First-principles data

r²SCAN+SOC run on wadeite-type Rb2TiSi3O9, hole-type charge carriers finished: S (900 K, doping 1e+18 cm⁻³) = 858 uV/K, S (900 K, doping 1e+19 cm⁻³) = 659 uV/K, S (900 K, doping 1e+20 cm⁻³) = 461 uV/K, S (900 K, doping 1e+21 cm⁻³) = 263 uV/K
HSE06+SOC run on lanthanum zinc tin sulfide (La2ZnSnS5) in Cmc21, hole-type charge carriers finished: S (900 K, doping 1e+18 cm⁻³) = 633 uV/K, S (900 K, doping 1e+19 cm⁻³) = 496 uV/K, S (900 K, doping 1e+20 cm⁻³) = 302 uV/K, S (900 K, doping 1e+21 cm⁻³) = 126 uV/K
HSE06+SOC run on In2(C2O4)(SeO3)2·4H2O in P-1, conduction electrons (remark: The electrons are so heavy that they may hop rather than move in bands, which the calculation assumes) finished: S (900 K, doping 1e+18 cm⁻³) = -748 uV/K, S (900 K, doping 1e+19 cm⁻³) = -550 uV/K, S (900 K, doping 1e+20 cm⁻³) = -350 uV/K, S (900 K, doping 1e+21 cm⁻³) = -142 uV/K
HSE06+SOC run on half-Heusler LuNiBi, conduction electrons finished: S (900 K, doping 1e+18 cm⁻³) = -28 uV/K, S (900 K, doping 1e+19 cm⁻³) = -44 uV/K, S (900 K, doping 1e+20 cm⁻³) = -156 uV/K, S (900 K, doping 1e+21 cm⁻³) = -118 uV/K